## orthorhombic Pd2PtLa2 (Immm, No. 71), (001) surface plane, 12.1 Å film
r2SCAN+SOC results
calculated band-gap energy: 0.00 eV

## trigonal AlGaSeS (P-3m1, No. 164), isolated sheet, 2 layers
DFT (LDA) results
calculated band-gap energy: 1.69 eV

## tetragonal Cu5ScY4 (P4/mmm, No. 123), (101) surface plane, 13.3 Å film
hybrid DFT (HSE06) results
calculated band-gap energy: 0.00 eV

## orthorhombic PtNa2Se2 (Cmc2_1, No. 36)
hybrid DFT (HSE06) results
calculated band-gap energy: 1.85 eV